First-principles data

formula  symmetry  case  method  remark  result
Hf<sub>3</sub>Ni<sub>2</sub>Si<sub>3</sub>  Cmcm  Ge incorporated on the Si sublattice (next to 2 Ni), 16.7% Ge doping  r2SCAN+SOC  -  DOS within ~0.4 eV of E<sub>F</sub> 0.434 states/eV per atom
L10 PtPd  P4/mmm  Fe incorporated on the Pt sublattice, 25% Fe doping, -0.75% biaxial strain in the (001) plane  r²SCAN  -  DOS within ~0.4 eV of E<sub>F</sub> 1.051 states/eV per atom; spin polarisation of the electronic states near the Fermi level -34.35 %; total magnetization of the cell 5.738 μB; maximum local spin moment 3.558 μB
VMoN<sub>2</sub>  P-3m1  neutral N-site vacancy, 36-atom simulation cell  r²SCAN  -  DOS within ~0.4 eV of E<sub>F</sub> 0.469 states/eV per atom
NbWSe2Te2  P-6m2  neutral Se vacancy, 24-atom cell  LDA  doubtful: the average over energy may be far from the value at the Fermi level itself, and can even change the other way  DOS within ~0.4 eV of E<sub>F</sub> 0.650 states/eV per atom